Task: estimate the r2SCAN meta-GGA result for VIrS4 [P21/c] (at 5 GPa).
Answer: net spin moment 0.34 Bohr magnetons per atom

Q: What does PET-OMat-S (machine-learned potential) give for rhombohedral Y2SbBi [R-3m, rhombohedral] (remark: without LO-TO splitting)?
A: The highest Γ-point phonon frequency is 165 cm^-1.